HSE06 ΔSCF on r2SCAN+rVV10 geometries gives a surface Y atom (bonded to 5 O, and to F of the adsorbate; 1.2 Å below the adsorbate-free surface's top heavy atom) beside reacted hexafluoroacetylacetone (enol) (split into C5HF6O2 (on Y) and H (on O)) on bare bixbyite Y2O3(111) (coverage 0.52 per nm²) (remark: its lab check passed, but had no case like this; other products may be lower; less sure for a transition metal in a compound) a core-level Y 3d5/2 binding-energy shift (relative to the substrate's own line) of 0.25 eV.